Computed values

Compound	Case	Theory	Remark	Result
Zn$_{0.75}$Sn$_{0.25}$O$_{1.25}$ glass	-	r2SCAN+rVV10	a learned potential made the glass	ρ 5.89 g/cc
amorphous Zr54Ti24Ni22	-	r²SCAN	a learned potential made the glass; this method failed its lab check	total thermal conductivity at 600 K 9.82 W/m·K
Hf$_{0.62}$Nb$_{0.38}$O$_{2.19}$ glass	-	r2SCAN+rVV10	a learned potential made the glass	harmonic lattice specific heat C$_{V}$ at 100 K 0.136 J/(g K); harmonic lattice specific heat C$_{V}$ at 150 K 0.204 J/(g K); harmonic lattice specific heat C$_{V}$ at 200 K 0.258 J/(g K); harmonic lattice specific heat C$_{V}$ at 250 K 0.299 J/(g K); harmonic lattice specific heat C$_{V}$ at 300 K 0.329 J/(g K); harmonic lattice specific heat C$_{V}$ at 400 K 0.368 J/(g K)
Ge$_{0.29}$Te$_{0.71}$ glass	-	r2SCAN+rVV10	a learned potential made the glass	harmonic lattice specific heat C$_{V}$ at 500 K 0.221 J/(g K); harmonic lattice specific heat C$_{V}$ at 600 K 0.222 J/(g K)
Si$_{0.2}$As$_{0.13}$Se$_{0.67}$ glass	-	r2SCAN+rVV10	a learned potential made the glass	ρ 3.672 g/cc; Young's modulus of elasticity 12.015 GPa; average coordination number 2.530; mean nearest-neighbour bond distance 2.337 Å; per-atom formation energy -0.260 eV atom⁻¹
Si$_{0.7}$Y$_{0.3}$O$_{1.85}$ glass	-	r2SCAN+rVV10	a learned potential made the glass	minimum thermal conductivity at 300 K (Cahill-Pohl model) 1.0 W/m·K; Cahill minimum lattice thermal conductivity κ$_{min}$ at high temperature 1.1 W/m·K; P-wave velocity V$_{P}$ 5.54 km s⁻¹; shear wave speed 3.09 km s⁻¹
Ga–O glass (40 at.% Ga and 60 at.% O)	point defect $\mathrm{Fe_{Ga}}$	HSE06	this method missed its lab check; a learned potential made the glass	1σ site-to-site variation in the vertical trap level above E$_{V}$, charge state change +1 to 0 0.50 eV; 1σ site-to-site variation in the vertical trap level above E$_{V}$, charge state change -1 to 0 0.15 eV
amorphous As39S40Se21	-	r2SCAN+rVV10	a learned potential made the glass	⟨Z*⟩ of As 1.90 e; ⟨Z*⟩ of S -1.31 e; ⟨Z*⟩ of Se -1.02 e